Simulation summary

According to HSE06@PBE, the (110) surface of MgCdO2 in P4/mmm (6.9 Å film) has an electron affinity of 3.61 eV. According to DFT-r2SCAN, the (010) surface of Al2GeSiO7 in Cm (7.8 Å film) has an electron affinity of 4.05 eV. In experiments on the (110) surface of GaAs (F-43m), the electron affinity is 4.07 eV (single crystal, (110) face, photoelectric threshold minus gap). At the HSE06@PBE level, the (110) surface of zinc-blende GaAs in F-43m (16.1 Å film) shows an electron affinity of 3.77 eV. At the DFT (LDA) level, a sheet of Ga6Te2SSe3 (remark: doubtful) shows an electron affinity of 4.21 eV. At the SCAN level, Cd$_2$IP$_3$ (001) in C2/c (3.7 Å slab) shows an electron affinity of 3.47 eV. According to DFT (LDA), a 2D slab of S$_4$SnZr in P2/m (1-layer-thick film) has an electron affinity of 6.57 eV. According to DFT-PBEsol, ordered HgS$_{0.5}$Se$_{0.5}$ (010) in Cm (8.5 Å slab) has an electron affinity of 4.65 eV. At the DFT-HSE06 level, a 2D slab of BiSbSe$_2$Te in R$\bar{3}$m (2-layer) shows an electron affinity of 4.65 eV.